Q: What does DD-r2SCAN give for F at the O position in low quartz (silica) (M_tot = 0 μ_B at q = +1, M_tot = 1 μ_B at q = 0) (remark: one charge is never the lowest (negative U); one vibration describes it poorly; such values missed their lab check)?
A: The Huang Rhys factor (charge +1, from the geometry of charge 0) is 55, the effective phonon energy (charge +1, along the +1/0 configuration coordinate) is 59 meV, the effective phonon energy (charge 0, along the +1/0 configuration coordinate) is 44 meV and the emission width at 0 K (hole capture at charge 0) is 0.69 eV.

Task: estimate the HSE06 result for Ta at the Si position in beta-silicon nitride (M_tot = 1 μ_B at q = -2, M_tot = 0 μ_B at q = -3) (remark: one vibration describes it poorly; such values missed their lab check).
Answer: Huang Rhys factor (charge -2, from the geometry of charge -3) 32, effective phonon energy (charge -2, along the -2/-3 configuration coordinate) 47 meV, Huang Rhys factor (charge -3, from the geometry of charge -2) 30, effective phonon energy (charge -3, along the -2/-3 configuration coordinate) 40 meV and emission width at 0 K (hole capture at charge -3) 0.43 eV

Q: What does DD-r2SCAN give for S at the O position in monoclinic hafnium oxide (3-fold Hf-coordinated O site, mean distance 2.08 Å, total magnetic moment 0 μB for q = +8 and 1 μB for q = +7) (remark: it has rearranged away from the named sites; the same atoms are lower as another defect; one charge is never the lowest (negative U); an unsure charge correction; one vibration describes it poorly; such values missed their lab check)?
A: The Huang Rhys factor (charge +8, from the geometry of charge +7) is 88, the effective phonon energy (charge +8, along the +8/+7 configuration coordinate) is 35 meV, the Huang Rhys factor (charge +7, from the geometry of charge +8) is 83 and the effective phonon energy (charge +7, along the +8/+7 configuration coordinate) is 31 meV.